Simulation summary

Crystal, Case, Functional, Remark, Result
InGaZnO₄ in the amorphous phase, "O atom (bonded to 1 Ga and 2 Zn at 1.83 to 1.93 Å), defect-free, melt-quenched sample 4", HSE06 on r2SCAN geometries, such values missed their lab check; a learned potential made the glass, C_Q(¹⁷O) 5.34 MHz
a-InGaZnO (In:Ga:Zn = 5:1:6), "O atom (bonded to 1 In, 1 Ga and 2 Zn; 2.42 Å from the defect) at an O vacancy (charge +2; the missing O was bonded to 2 In and 2 Zn; nearest metals Zn at 2.3 Å, In at 2.4 Å, Zn at 2.5 Å, In at 2.6 Å and Zn at 3.0 Å)", LAK on r2SCAN geometries, "such values missed their lab check; a learned potential made the glass; the sign means little, as η is near 1", C_Q(¹⁷O) 2.47 MHz
amorphous In2O3, "O atom (bonded to 3 In; 2.54 Å from the defect) at an O vacancy holding two H (charge +2; as one H on metal and a hydroxyl; the missing O was bonded to 4 In; nearest metals In at 2.1 Å, In at 2.5 Å, In at 2.8 Å, In at 2.9 Å and In at 3.5 Å)", LAK on r2SCAN geometries, such values missed their lab check; a learned potential made the glass, C_Q(¹⁷O) 3.61 MHz
amorphous ternary oxide containing gallium and zinc in a mole ratio of 1 to 1, "O atom (bonded to 3 Ga at 1.85 to 2.03 Å), defect-free, melt-quenched sample 1", LAK on r2SCAN geometries, such values missed their lab check; a learned potential made the glass, C_Q(¹⁷O) 4.61 MHz
amorphous ternary oxide containing indium and zinc in a mole ratio of 1 to 5, "O atom (neighbours Zn at 1.97 Å (which has 4 O), Zn at 2.03 Å (5 O), In at 2.21 Å (6 O), In at 2.22 Å (6 O); 3.74 Å from the defect) at an O vacancy (charge +2; the missing O was bonded to 3 In; nearest metals In at 2.1 Å, In at 2.3 Å, In at 2.9 Å, Zn at 2.9 Å and Zn at 3.1 Å)", HSE06 on r2SCAN geometries, such values missed their lab check; a learned potential made the glass; includes a lasting rearrangement of the glass, C_Q(¹⁷O) -2.92 MHz; EFG asymmetry parameter η 0.36
amorphous ternary oxide containing gallium and zinc in a mole ratio of 1 to 5, "O atom (bonded to 1 Ga and 3 Zn; 2.80 Å from the defect) at interstitial H (charge -1; as a hydroxyl; nearest metals Zn at 2.3 Å, Zn at 2.4 Å, Ga at 2.5 Å, Zn at 2.5 Å and Zn at 2.6 Å)", LAK on r2SCAN geometries, "such values missed their lab check; a learned potential made the glass; it may ionize in a larger cell; metals trap two of the electrons, and in HSE06 such forms are almost never as stable as charge +1; includes a lasting rearrangement of the glass", C_Q(¹⁷O) -1.76 MHz
a-InGaZnO (In:Ga:Zn = 3:2:1), "O atom (bonded to 2 In and 2 Ga at 1.86 to 2.45 Å), defect-free, melt-quenched sample 1", HSE06 on r2SCAN geometries, such values missed their lab check; a learned potential made the glass, C_Q(¹⁷O) -2.91 MHz
amorphous ternary oxide containing indium and zinc in a mole ratio of 5 to 1, "O atom (bonded to 4 In; 3.07 Å from the defect) at interstitial H (charge -1; as H on metal; nearest metals In at 1.9 Å, In at 2.0 Å, In at 2.2 Å, In at 3.2 Å and Zn at 3.3 Å)", HSE06 on r2SCAN geometries, such values missed their lab check; a learned potential made the glass; usually not the lowest form at this charge, C_Q(¹⁷O) 3.47 MHz
a-InGaZnO (In:Ga:Zn = 2:1:3), "O atom (bonded to 1 In and 3 Zn; 3.58 Å from the defect) at an O vacancy holding one H (charge +1; as H on metal; the missing O was bonded to 2 In, 1 Ga and 1 Zn; nearest metals In at 2.1 Å, In at 2.3 Å, Ga at 2.3 Å, Zn at 3.0 Å and Zn at 3.4 Å)", LAK on r2SCAN geometries, such values missed their lab check; a learned potential made the glass, C_Q(¹⁷O) -1.82 MHz
a-InGaZnO (In:Ga:Zn = 2:1:2), "O atom (bonded to 1 In and 3 Zn; 3.71 Å from the defect) at an O vacancy (charge 0; the missing O was bonded to 2 In and 2 Zn; nearest metals In at 2.0 Å, In at 2.2 Å, Zn at 2.6 Å, Zn at 3.1 Å and In at 3.7 Å)", r²SCAN, such values missed their lab check; a learned potential made the glass; it may ionize in a larger cell, C_Q(¹⁷O) 2.18 MHz; EFG asymmetry parameter η 0.81
amorphous In-Ga oxide (In:Ga = 1:1), "O atom (bonded to 2 In and 2 Ga; 3.82 Å from the defect) at an O vacancy (charge +2; the missing O was bonded to 3 In and 1 Ga; nearest metals Ga at 2.0 Å, In at 2.3 Å, In at 2.5 Å, In at 2.7 Å and In at 3.3 Å)", HSE06 on r2SCAN geometries, such values missed their lab check; a learned potential made the glass, C_Q(¹⁷O) 1.66 MHz
amorphous Ga2O3, "O atom (bonded to 3 Ga; 3.87 Å from the defect) at interstitial H (charge +1; as a hydroxyl; nearest metals Ga at 2.4 Å, Ga at 2.5 Å, Ga at 2.6 Å, Ga at 2.7 Å and Ga at 3.2 Å)", LAK on r2SCAN geometries, such values missed their lab check; a learned potential made the glass, C_Q(¹⁷O) 4.87 MHz